Computed values

PBEsol gives L12 HfRh3 (-1.2% (001) biaxial strain) a DOS near EF (about ±0.2 eV) of 0.859 states/eV per atom, a mean carrier speed at the Fermi energy of 4.403 10⁵ m/s, a direction-averaged ωp of 6.114 eV, an in-plane Drude plasma frequency of 6.171 eV, a Drude plasma frequency for light polarized along c of 5.997 eV and an orientationally averaged ρλ figure of merit of 7.241 10⁻¹⁶ Ω m².
PBE gives trigonal Nb4Si2CN (space group P-3m1, #164) (in the Nb4Al2CN lattice) a DOS near EF (about ±0.2 eV) of 0.571 states/eV per atom.
r²SCAN+SOC gives Heusler MgNi2In a DOS near EF (about ±0.2 eV) of 0.586 states/eV per atom and a mean carrier speed at the Fermi energy of 5.766 10⁵ m/s.
PBEsol predicts that delta-Ni2Al3 (space group P-3m1) has a DOS near EF (about ±0.2 eV) of 0.263 states/eV per atom, a direction-averaged ωp of 5.385 eV, an in-plane Drude plasma frequency of 5.756 eV, a Drude plasma frequency for light polarized along c of 4.555 eV, an orientationally averaged ρλ figure of merit of 13.38 10⁻¹⁶ Ω m² and a ρ0λ within the basal plane of 11.77 10⁻¹⁶ Ω m².